Computed values

At the scalar-relativistic r2SCAN level, an isolated pair of neutral Ne and Sc atoms (lowest electronic state found) shows a highest occupied orbital energy (0.4 Å apart) of -4.22 eV, a highest occupied orbital energy (0.45 Å apart) of -4.17 eV, a highest occupied orbital energy (0.5 Å apart) of -4.05 eV, a highest occupied orbital energy (0.6 Å apart) of -3.72 eV, a highest occupied orbital energy (0.7 Å apart) of -2.96 eV and a highest occupied orbital energy (0.8 Å apart) of -2.45 eV.
According to scalar-relativistic r2SCAN, an isolated system of one neutral germanium atom and one neutral iridium atom (energetically most favorable electronic state identified) has a highest occupied orbital energy (1.4 Å apart) of -4.99 eV, a highest occupied orbital energy (1.5 Å apart) of -4.96 eV, a highest occupied orbital energy (1.6 Å apart) of -4.72 eV, a highest occupied orbital energy (1.8 Å apart) of -5.29 eV and a highest occupied orbital energy (2 Å apart) of -5.22 eV.
According to scalar-relativistic r2SCAN, an isolated pair of neutral In and Bi atoms (lowest electronic state found) has a highest occupied orbital energy (0.4 Å apart) of -4.18 eV, a highest occupied orbital energy (0.45 Å apart) of -3.49 eV, a highest occupied orbital energy (0.5 Å apart) of -3.81 eV, a highest occupied orbital energy (0.6 Å apart) of -3.95 eV, a highest occupied orbital energy (0.7 Å apart) of -2.69 eV and a highest occupied orbital energy (0.8 Å apart) of -1.72 eV.
According to scalar-relativistic r2SCAN, an isolated system of one neutral potassium atom and one neutral indium atom (energetically most favorable electronic state identified) has a highest occupied orbital energy (2 Å apart) of -2.92 eV, a highest occupied orbital energy (2.2 Å apart) of -2.81 eV, a highest occupied orbital energy (2.4 Å apart) of -2.71 eV, a highest occupied orbital energy (2.6 Å apart) of -2.62 eV, a highest occupied orbital energy (2.8 Å apart) of -2.85 eV and a highest occupied orbital energy (3 Å apart) of -2.70 eV.
At the scalar-relativistic r2SCAN level, an isolated system of one neutral gold atom and one neutral bismuth atom (energetically most favorable electronic state identified) shows a highest occupied orbital energy (1.6 Å apart) of -5.30 eV, a highest occupied orbital energy (1.8 Å apart) of -5.10 eV, a highest occupied orbital energy (2 Å apart) of -5.06 eV, a highest occupied orbital energy (2.2 Å apart) of -5.11 eV and a highest occupied orbital energy (2.4 Å apart) of -5.21 eV.
At the scalar-relativistic r2SCAN level, an isolated system of one neutral chlorine atom and one neutral antimony atom (energetically most favorable electronic state identified) shows a highest occupied orbital energy (0.6 Å apart) of -3.08 eV, a highest occupied orbital energy (0.7 Å apart) of -3.57 eV, a highest occupied orbital energy (0.8 Å apart) of -3.61 eV, a highest occupied orbital energy (0.9 Å apart) of -3.68 eV, a highest occupied orbital energy (1 Å apart) of -3.77 eV and a highest occupied orbital energy (1.1 Å apart) of -3.83 eV.
According to scalar-relativistic r2SCAN, an isolated pair of neutral Kr and Ir atoms (lowest electronic state found) has a highest occupied orbital energy (1.4 Å apart) of -4.78 eV, a highest occupied orbital energy (1.5 Å apart) of -4.76 eV, a highest occupied orbital energy (1.6 Å apart) of -4.78 eV, a highest occupied orbital energy (1.8 Å apart) of -4.98 eV, a highest occupied orbital energy (2 Å apart) of -4.92 eV and a highest occupied orbital energy (2.2 Å apart) of -4.65 eV.
According to scalar-relativistic r2SCAN, an isolated system of one neutral oxygen atom and one neutral neon atom (energetically most favorable electronic state identified) has a highest occupied orbital energy (0.3 Å apart) of -5.47 eV, a highest occupied orbital energy (0.35 Å apart) of -5.26 eV, a highest occupied orbital energy (0.4 Å apart) of -4.68 eV, a highest occupied orbital energy (0.45 Å apart) of -3.46 eV, a highest occupied orbital energy (0.5 Å apart) of -3.08 eV and a highest occupied orbital energy (0.6 Å apart) of -1.57 eV.
According to scalar-relativistic r2SCAN, an isolated system of one neutral argon atom and one neutral tantalum atom (energetically most favorable electronic state identified) has a highest occupied orbital energy (0.3 Å apart) of -4.72 eV, a highest occupied orbital energy (0.35 Å apart) of -4.69 eV, a highest occupied orbital energy (0.4 Å apart) of -4.19 eV, a highest occupied orbital energy (0.45 Å apart) of -3.98 eV, a highest occupied orbital energy (0.5 Å apart) of -4.02 eV and a highest occupied orbital energy (0.6 Å apart) of -4.54 eV.
According to scalar-relativistic r2SCAN, an isolated system of one neutral germanium atom and one neutral tin atom (energetically most favorable electronic state identified) has a highest occupied orbital energy (0.7 Å apart) of -2.35 eV, a highest occupied orbital energy (0.8 Å apart) of -3.77 eV, a highest occupied orbital energy (0.9 Å apart) of -6.89 eV, a highest occupied orbital energy (1 Å apart) of -7.54 eV, a highest occupied orbital energy (1.1 Å apart) of -7.24 eV and a highest occupied orbital energy (1.2 Å apart) of -6.93 eV.
According to scalar-relativistic r2SCAN, an isolated system of one neutral ruthenium atom and one neutral indium atom (energetically most favorable electronic state identified) has a highest occupied orbital energy (0.35 Å apart) of -4.78 eV, a highest occupied orbital energy (0.4 Å apart) of -5.01 eV, a highest occupied orbital energy (0.45 Å apart) of -5.04 eV, a highest occupied orbital energy (0.5 Å apart) of -5.17 eV, a highest occupied orbital energy (0.6 Å apart) of -4.73 eV and a highest occupied orbital energy (0.7 Å apart) of -4.99 eV.
According to scalar-relativistic r2SCAN, an isolated system of one neutral sodium atom and one neutral palladium atom (energetically most favorable electronic state identified) has a highest occupied orbital energy (1.1 Å apart) of -2.57 eV, a highest occupied orbital energy (1.2 Å apart) of -2.96 eV, a highest occupied orbital energy (1.3 Å apart) of -3.30 eV, a highest occupied orbital energy (1.4 Å apart) of -3.57 eV, a highest occupied orbital energy (1.5 Å apart) of -3.75 eV and a highest occupied orbital energy (1.6 Å apart) of -3.85 eV.